First-principles data

- beta-N4Si3, P_N defect, charge 0, on the N site with 3 Si at 1.73 to 1.74 Å: DFT-r2SCAN (remark: such values missed their lab check) initial-state N 1s binding-energy shift from the perfect crystal (mean over 2 atoms 2.8 Å from the defect's centre, the lower in value of 2 sorts there) -0.21 eV, initial-state N 1s binding-energy shift from the perfect crystal (mean over 2 atoms 2.8 Å from the defect's centre, the higher in value of 2 sorts there) -0.05 eV, initial-state N 1s binding-energy shift from the perfect crystal (mean over 2 atoms 3.1 Å from the defect's centre) 0.06 eV, initial-state N 1s binding-energy shift from the perfect crystal (one atom 3.3 Å from the defect's centre) 0.10 eV, initial-state N 1s binding-energy shift from the perfect crystal (mean over 2 atoms 3.4 Å from the defect's centre) 0.13 eV, initial-state N 1s binding-energy shift from the perfect crystal (one atom 4.8 Å from the defect's centre) 0.27 eV
- alpha-GaN, Al_Ga–N_i center, charge -1: DFT-r2SCAN (remark: such values missed their lab check) initial-state N 1s binding-energy shift from the perfect crystal (one atom 0.9 Å from the defect's centre) -1.51 eV, initial-state N 1s binding-energy shift from the perfect crystal (one atom 1.5 Å from the defect's centre) -0.69 eV, initial-state N 1s binding-energy shift from the perfect crystal (one atom 2.1 Å from the defect's centre) -1.11 eV, initial-state N 1s binding-energy shift from the perfect crystal (one atom 2.3 Å from the defect's centre) -0.63 eV, initial-state N 1s binding-energy shift from the perfect crystal (one atom 2.7 Å from the defect's centre) -0.74 eV, initial-state N 1s binding-energy shift from the perfect crystal (one atom 3.2 Å from the defect's centre, the lower in value of 2 sorts there) -0.92 eV
- 2H-AlN, Zr_Al defect, charge +1: DFT-r2SCAN (remark: such values missed their lab check) initial-state N 1s binding-energy shift from the perfect crystal (mean over 3 atoms 2.0 Å from the defect's centre) 0.75 eV, initial-state N 1s binding-energy shift from the perfect crystal (one atom 2.1 Å from the defect's centre) 0.89 eV, initial-state N 1s binding-energy shift from the perfect crystal (one atom 2.9 Å from the defect's centre) 0.93 eV